First-principles data

Compound & System & Theory & Remark & Zinc-67 isotropic hyperfine constant [MHz] & ⁶⁷Zn HFC tensor principal value of least magnitude [MHz] & Intermediate-magnitude principal component of the zinc-67 hyperfine interaction [MHz] & Largest-magnitude ⁶⁷Zn A-tensor principal component [MHz] \\
\hline
amorphous In-Ga-Zn oxide (In:Ga:Zn = 1:1:4) & Zn atom (neighbours O at 1.90, 1.91 and 1.98 Å; nearest metal Zn at 2.86 Å; 2.0 Å from the defect) at an O vacancy (charge +1; the missing O was bonded to 4 Zn; nearest metals Zn at 1.8 Å, Zn at 1.9 Å, Zn at 2.0 Å, Zn at 2.3 Å and Ga at 3.5 Å) & DFT (r2SCAN) & not checked against measurements; a learned potential made the glass; the isotropic part lacks core polarization; this form is never the stable one in HSE06 & 25.2 & 18.3 & 20.1 & 37.3 \\